* Au2 Y1 (space group I4/mmm, tetragonal): DFT-r2SCAN mean density of states in a window of roughly ±0.4 eV centred on EF 0.355 states/eV per atom
* AgCu8 (space group I4/mmm), In substituting for Ag, 1 in 5: DFT-r2SCAN mean density of states in a window of roughly ±0.4 eV centred on EF 0.284 states/eV per atom
* In2 Pt9 Zn1 (space group P4/mmm, tetragonal), neutral Pt_In, 24 atoms/cell: DFT-HSE06 mean density of states in a window of roughly ±0.4 eV centred on EF 0.696 states/eV per atom
* ordered CoAs0.25Sb0.75 (space group Pmm2, orthorhombic), neutral Co_Sb (site 2 of 3), 32 atoms/cell: MS1 mean density of states in a window of roughly ±0.4 eV centred on EF 0.480 states/eV per atom, spin polarisation of the electronic states near the Fermi level 10.99 %, net spin magnetization integrated over the cell 10.76 μB, largest atomic spin magnetic moment 2.007 μB
* FeCu2Pt2Pd4 (space group Imm2): DFT-PBEsol mean density of states in a window of roughly ±0.4 eV centred on EF 0.780 states/eV per atom, spin polarisation of the electronic states near the Fermi level -18.62 %, largest atomic spin magnetic moment 3.167 μB, energy relative to the composition-weighted average of FePt4Pd4 and FeCu4Pd4 in their I4/mmm forms -21.76 meV/atom
* S8 Sn2 Ti1 V1 (space group P2/m, monoclinic): rVV10 mean density of states in a window of roughly ±0.4 eV centred on EF 0.401 states/eV per atom, spin polarisation of the electronic states near the Fermi level 37.16 %, polycrystalline shear modulus in the Voigt-Reuss-Hill approximation 21.40 GPa, Young's modulus E in the Hill approximation 54.78 GPa, largest atomic spin magnetic moment 0.770 μB, Hill-averaged Poisson ratio 0.280
* Ir1 Mo4 Ru1 Ta2 (space group Pmmm, orthorhombic): DFT (LDA) mean density of states in a window of roughly ±0.4 eV centred on EF 0.989 states/eV per atom
* VNb2TaC4 (space group P4/mmm): DFT-r2SCAN (remark: doubtful: the cells may differ in a second way, such as a distortion that only some of them made, so their differences needn't come from the stated change) mean density of states in a window of roughly ±0.4 eV centred on EF 0.450 states/eV per atom